- monoclinic hafnium(IV) oxide, Si substitutional on Hf paired with a Si substitutional on Hf (Si_Hf–Si_Hf), total magnetic moment 0 μB for q = 0 and 1 μB for q = -1: r2SCAN meta-GGA (remark: one charge is never the lowest (negative U); one vibration describes it poorly; from an extrapolated curve; such values missed their lab check) Huang–Rhys S of the final charge state -1 after a vertical transition at the geometry of charge state 0 66